According to DFT-PBEsol, the barium arsenide BaAs3 [C2/m] (+1.6% biaxial strain parallel to (001)) (remark: without LO-TO splitting) has an ω_max(Γ) of 238 cm^-1.